Simulation summary

Within DFT-r2SCAN, half-Heusler lanthanum platinum bismuthide (space group F4̄3m) is found to have a formation energy of -1.17 eV/atom.
W₃RhP₂ (space group P6̄2m) was studied in r2SCAN+rVV10, where its formation energy equals -0.13 eV/atom.